DFT results

[optPBE-vdW] AlFeMgO₄ (space group Imma, #74) (remark: not the ground state): formation energy from the elements = -2.54 eV/atom
[SCAN] K₂Cs₂TeSe (space group Imma, #74) (remark: doubtful: it includes the strain energy of another functional's geometry): formation energy from the elements = -1.23 eV/atom
[r2SCAN] Ti4CuNi7Al4 (space group P-43m): formation energy from the elements = -0.61 eV/atom
[r2SCAN] Sr3CaZn4O8 (space group Pm): formation energy from the elements = -2.36 eV/atom
[LDA] hexagonal yttrium indium oxide (space group P6₃cm, #185) (remark: doubtful: it includes the strain energy of another functional's geometry): formation energy from the elements = -2.96 eV/atom
[PET-OMAD-S (machine-learned potential)] Zr₃HfSe₄H₈ (space group R3m, #160): formation energy from the elements = -0.87 eV/atom
[PBEsol] AlCrLa₃S₇ (space group P6₃, #173): formation energy from the elements = -1.75 eV/atom
[WC] SrTe₃ (space group P-42₁m, #113): formation energy from the elements = -0.82 eV/atom
[HSE06] BiCuO₃ (space group Pnma, #62) (remark: doubtful: it includes the strain energy of another functional's geometry): formation energy from the elements = -0.66 eV/atom
[rVV10] Pt₃SSe₂Te₃ (space group Cm, #8): formation energy from the elements = -0.35 eV/atom
[PET-OMat-S (machine-learned potential)] RuW₂Ta₃ (space group P4/mmm, #123): formation energy from the elements = -0.22 eV/atom
[LDA] Hg₂Cd₂SeTe₃ (space group P-4m2, #115): formation energy from the elements = -0.26 eV/atom